Calculated properties

formula; case; method; remark; average bond angle at the anions bridging octahedra [°]; largest departure of a unit-cell angle from 90° [°]
perovskite SrTiO3 with 6 Sr replaced by Ca and 6 Ti by Hf in a supercell of 8 formula units; one quasi-random cell, stress-free, space group P1, pseudocubic axes a ≤ b ≤ c; DFT-LDA; "not checked against measurements; the perovskite cell's tilts and polarity may come from its cation order"; 149.2; 1.5
perovskite CaTiO3 with 2 Na for Ca and 2 Nb for Ti in 8 formula units; one quasi-random cell, stress-free, space group P1, pseudocubic axes a ≤ b ≤ c; r2SCAN+rVV10; "not checked against measurements; the perovskite cell's tilts and polarity may come from its cation order"; 153.9; 1.0
perovskite CaTiO3 with 1 Ca replaced by La and 1 O by N in a supercell of 8 formula units; lowest arrangement found, stress-free, space group P1, pseudocubic axes a ≤ b ≤ c; DFT-LDA; "not checked against measurements; the perovskite cell's tilts and polarity may come from its cation order"; 154.0; 0.9